First-principles data

compound	symmetry	case	theory	me* [m0]	expt.
CsPbI₂Br perovskite	#123	-	r2SCAN meta-GGA	0.19	-
21R-SiC	R3m	+1.6% biaxial strain in the (0001) plane, other dimensions held	DFT (PBEsol)	0.43	unstrained SiC (alpha, wurtzite, P63mc): electron mass 0.6 m_e (300 K)
Li₂SrGeS₄	#121	-	DFT (PBE)	0.42	-
BaHgSe₂	#166	-	DFT (PBE)	0.33	-